DFT results

ordered AlTe0.5Se0.5 (No. 160) | HSE06 | calculated direct band gap 2.035 eV
ordered InP0.5Sb0.5(11-20) surface (No. 160), 6.5 Å slab | PBEsol | calculated bandgap energy 0.27 eV
ordered Cd0.5Hg0.5Te0.375S0.125Se0.5 (No. 160) | PBE+D3 (remark: doubtful: it includes the strain energy of another functional's geometry) | ΔE_mix vs. R3m CdHgSSe and R3m CdHgTeSe 5.899 meV/atom
WTe2 (Pmn21), sheet, 1 layer | r2SCAN | DOS within ~0.2 eV of EF 0.147 states/eV per atom
Fe2CoNi (P4/mmm), (110) surface, 8.1 Å film | LDA | magnetic moment 1.90 μ_B/atom
MoPt2Si3 (No. 26), B(i)^0 center, 24-atom supercell | PBEsol | DOS within ~0.4 eV of EF 0.307 states/eV per atom
titanium dioxide(B) (No. 12), (100) slab, 17.3 Å slab | revPBE (remark: doubtful: it includes the strain energy of another functional's geometry) | specific surface energy 0.59 J m-2 [measured: TiO2 (rutile, P42/mnm): mean surface energy 2.2 J/m² (calorimetry)]
AlBAs2 (No. 115) | PET-OMat-S (machine-learned potential) | bulk modulus B 90 GPa
ordered Sn0.125Si0.875 (No. 115), P(Si) center (site 3 of 4), 1 out of 28 | WC (remark: doubtful) | total spin moment per cell 0.001 Bohr magnetons | largest on-site spin moment 0.000 Bohr magnetons
W2Mo (No. 164) | PBEsol | lattice parameter a 4.451 angstrom | cell length c 2.724 angstrom | volumetric mass density 16.47 g/cm3 | avg. NN distance rNN 2.724 angstrom | minimum distance between any two atoms 2.724 angstrom
Hf2N2ClBr (R3m) | PBE0@PBE | calculated maximum gap around the Fermi energy 3.823 eV | calculated energy gap between occupied and unoccupied states 3.823 eV
TiGeSi(100) surface (No. 15), 6.4 Å slab | PBE (remark: doubtful: it includes the strain energy of another functional's geometry) | specific surface energy 1.57 J m-2
cristobalite-type boron phosphate (No. 82), Li(i)^0 center, 30 atoms per supercell, pure elements as reference | r2SCAN | E_form 2.83 eV
Ga5AlAs6 (R3), neutral As-on-Al antisite, 48-atom cell, from the pure elements | LDA (remark: doubtful: it includes the strain energy of another functional's geometry) | E_form 2.05 eV
Ti2NiSn (Ama2), (100) surface, 9.1 Å film | PBE | avg. NN distance rNN 2.562 angstrom | slab thickness between the outermost nuclei 7.679 angstrom | minimum distance between any two atoms 2.446 angstrom
Ag8S3O (No. 216) | PBE+D3(BJ) | CBM effective mass 0.39 m_e
cadmium selenide (CdSe) (No. 225), (001) slab, 17.0 Å slab | AM05 (remark: doubtful) | DOS within ~0.2 eV of EF 0.167 states/eV per atom
indium antimonide (InSb), film, in (10-10) orientation,, ~12 Å thick, outermost Sb replaced by As | r2SCAN | electron affinity 4.19 eV
Sc3Pb(100) surface (No. 139), 6.5 Å slab | r2SCAN | workfunction 3.54 eV
molybdenum sulfide selenide (MoSeS) (No. 6), atomically thin sheet, 1 monolayer | PBE+D3(BJ) | avg. NN distance rNN 2.442 angstrom | out-of-plane distance between the outermost atoms 3.390 angstrom | lattice parameter a 3.217 angstrom | unit-cell parameter b 5.564 angstrom
silicon carbide (SiC), atomically thin sheet | revTPSS | E_vac − E_VBM 5.05 eV
BeCd4Se2Te3(010) surface (No. 8), 6.5 Å slab | PBEsol | specific surface energy 0.33 J m-2
ordered Ge0.5Si2.5N4 (No. 6), O(N) center (site 6 of 8), 1 out of 24 | r2SCAN+rVV10 (remark: doubtful) | total spin moment per cell 0.000 Bohr magnetons | largest on-site spin moment 0.000 Bohr magnetons
ordered MoAs0.5P0.5(010) surface (No. 26), 6.4 Å slab | PBE | avg. NN distance rNN 2.394 angstrom | slab thickness between the outermost nuclei 5.087 angstrom | minimum distance between any two atoms 2.347 angstrom